Compound; System; Theory; Remark; ¹¹⁵In quadrupolar coupling constant C_Q [MHz]; Quadrupolar asymmetry parameter ηQ
InGaZnO₄ (amorphous, low density, 5.53 g/cm³); "In atom (bonded to 5 O; 3.71 Å from the defect) at an O vacancy holding two H (charge +2; as one H on metal and a hydroxyl; the missing O was bonded to 4 In; nearest metals In at 2.3 Å, In at 2.3 Å, In at 2.3 Å, In at 2.6 Å and Ga at 3.6 Å)"; r2SCAN meta-GGA; "such values missed their lab check, which had only other elements; a learned potential made the glass"; 225; 0.51